Simulation summary

Within DFT (PBEsol), the Co2Ru(100) surface (No. 12) (t_film = 9.0 Å) is found to have an electronic density of states near the Fermi level (within about 0.2 eV) of 1.281 states/eV per atom, a spin polarization near the Fermi level of -11.45 % and a largest atomic spin magnetic moment of 1.738 μB.

Within PBE+D3, ordered In0.5Al0.5As0.25P0.25Sb0.5 (No. 6) is found to have a calculated energy gap of 0.00 eV.

Within DFT (PBEsol), the (100) surface of RhO2 (P42/mnm) (4.5 Å film) is found to have a calculated energy gap of 0.00 eV.

An antimony substitutional on tin (Sb_Sn) in stannite SnCdCu2Se4 (No. 121) (1-in-4 replacement) was studied in DFT-LDA (remark: doubtful: it includes the strain energy of another functional's geometry), where its substitutional energy equals 1.10 eV.

Within DFT (PBE), a neutral iridium monovacancy (V_Ir) in Al2CuIr (No. 47) (32-atom supercell at -3% (100) epitaxial strain) is found to have an electronic density of states near the Fermi level (within about 0.4 eV) of 0.311 states/eV per atom.

Within DFT (PBE), the Cd2SrAs2(0001) surface (No. 164) (t_film = 14.7 Å) is found to have an electron affinity of 4.07 eV.

Within r2SCAN meta-GGA, P substituting for N in w-BN (P63mc) (1 in 18) (remark: doubtful: it includes the strain energy of another functional's geometry) is found to have a substitutional energy of 6.77 eV.

The (010) surface of Sr2Ge (Pnma) (10.2 Å film) was studied in revPBE+D3, where its electron affinity equals 1.23 eV.

ordered Cs0.5K0.5Cl (No. 12) was studied in DFT-LDA, where its mass density equals 3.541 g cm⁻³, its mean NN distance equals 3.332 Å, its average distance from K to its 8 nearest neighbors equals 3.332 Å and its average distance from Cs to its 8 nearest neighbors equals 3.332 Å.

Within r2SCAN meta-GGA, YScInN3 (P3m1) is found to have a lowest q = 0 optical phonon frequency ν_opt (minus sign if imaginary) of 106.4 cm⁻¹.

the fcc Ag(001) surface (t_film = 12.2 Å) was studied in DFT (PBEsol), where its surface formation energy equals 1.10 J/m^2. As measured, Ag (Fm-3m) has a mean surface energy of 1.13 J/m².

The (11-20) surface of IrCu (P-6m2) (6.6 Å film) was studied in WC (remark: doubtful: it includes the strain energy of another functional's geometry), where its surface formation energy equals 2.64 J/m^2.

Within r2SCAN meta-GGA, an ultrathin sheet of CdBr2 is found to have a cell length a of 4.012 Å, a mean NN distance of 2.794 Å, a vertical height h between the lowest and highest atoms of 3.124 Å and an average distance from Cd to its 6 nearest neighbors of 2.794 Å.

Within PBE+D3, a neutral indium antisite on the gallium site (In_Ga) in MgGaInO4 (No. 160) (28-atom supercell, referenced to the pure elements) (remark: doubtful: it includes the strain energy of another functional's geometry) is found to have a ΔEf of 1.42 eV.

Within r2SCAN meta-GGA, Ni6CuAgAl8 (Cmmm) is found to have an electronic density of states near the Fermi level (within about 0.4 eV) of 0.306 states/eV per atom.

An ultrathin sheet of ordered GeSe0.5Te0.5 (No. 11) (layer number N = 1) was studied in HSE06@PBE, where its ionization potential equals 4.38 eV.

Within DFT (PBEsol), the BiInAg2Li4(11-20) surface (No. 160) (t_film = 11.6 Å) is found to have a surface formation energy of 0.69 J/m^2.

ordered As2S2Te0.5Se0.5 (No. 44) was studied in r2SCAN+D3(BJ), where its average electron effective mass equals 0.73 m₀.

Within HSE06@PBE, the Cd3SSeTe(100) surface (No. 44) (t_film = 4.4 Å) is found to have a calculated direct gap Eg,dir of 2.327 eV.

The (110) surface of RuIrNiCu (Pmm2) (8.7 Å film) was studied in DFT (PBEsol) (remark: doubtful: it includes the strain energy of another functional's geometry), where its surface formation energy equals 2.42 J/m^2.

Within PET-MAD-S 1.6+D3(BJ) (machine-learned potential), the AlGaO3(0001) surface (No. 148) (t_film = 4.4 Å) is found to have a surface formation energy of 1.52 J/m^2.

Within rev-vdW-DF2, a sheet of TaSnS3Se (Pm) (1 layer) is found to have an enthalpy of formation of -0.66 eV atom⁻¹.

Within DFT (PBE), the ordered Ga0.5Al0.5As(010) surface (No. 26) (t_film = 20.8 Å) (remark: doubtful: it includes the strain energy of another functional's geometry) is found to have a surface formation energy of 0.65 J/m^2.

An ultrathin sheet of germanane (GeH) (No. 164) (thickness of 2 layers) was studied in r2SCAN+rVV10, where its electron affinity equals 3.55 eV.